DFT results

| Crystal | Case | Functional | Remark | Eth (thermochemical, 0 K) [eV] |
|---|---|---|---|---|
| reaction Al(CF3)Cl2(g) + e⁻ → AlCl2(g) + CF3⁻(g) | - | PBE0-D3(BJ)//ωB97X-D3(BJ) | not checked against measurements | 1.54 |
| the gas-phase ion-pair formation e⁻ + W(CF3)F5 → W(CF3)F4⁺ (rearranged) + F⁻ + e⁻ | - | ωB97M-V//ωB97X-D3(BJ) | not checked against measurements | 10.05 |
| gas-phase dissociative ionization e⁻ + Al(SiMe3)Cl2 → Al(SiMe3)Cl⁺ (rearranged) + Cl + 2 e⁻ | - | r²SCAN-D4//ωB97X-D3(BJ) | not checked against measurements | 11.22 |
| gas-phase ion-pair formation e⁻ + ZrCl(NMe2)2 → ZrCl(NMe2)⁺ + NMe2⁻ + e⁻ | - | ωB97M-V//ωB97X-D3(BJ) | not checked against measurements | 9.69 |
| gas-phase dissociative electron attachment e⁻ + Mo(EtCp) → Mo + EtCp⁻ | - | ωB97M-V//ωB97X-D3(BJ) | not checked against measurements | 0.59 |
| polar dissociation of an isolated MnOCl molecule to MnO⁺ and Cl⁻ by electron impact | - | ωB97M-V//ωB97X-D3(BJ) | not checked against measurements; spin-contaminated | 8.77 |
| La(SH)⁻ formation through loss of neutral SH in DEA to gaseous La(SH)2 | - | CCSD(T)//ωB97X-D3(BJ) | not checked against measurements | 2.72 |
| the gas-phase ion-pair formation e⁻ + CHBrI2 → CHBrI⁺ + I⁻ + e⁻ | - | B2GP-PLYP-D3(BJ)//ωB97X-D3(BJ) | not checked against measurements | 6.86 |
| gas-phase dissociative ionization e⁻ + GaCl2(Me-amd) → GaCl2⁺ + Me-amd + 2 e⁻ | Me-amd: N,N'-dimethylacetamidinato | B2GP-PLYP-D3(BJ)//ωB97X-D3(BJ) | not checked against measurements | 12.45 |
| gas-phase dissociative electron attachment e⁻ + GeMe3(OCH2CF3) → GeMe2(OCH2CF3)⁻ + CH3 | - | r²SCAN-D4//ωB97X-D3(BJ) | not checked against measurements | 1.29 |
| dissociative ionization of gaseous Ta(SiH3)F4 by electron impact to give TaF4 + SiH3⁺ + 2 e⁻ | - | ωB97M-V//ωB97X-D3(BJ) | not checked against measurements | 10.29 |
| gas-phase dissociative ionization e⁻ + MoCp(OH) → Mo(OH)⁺ + Cp + 2 e⁻ | - | r²SCAN-D4//ωB97X-D3(BJ) | not checked against measurements | 11.54 |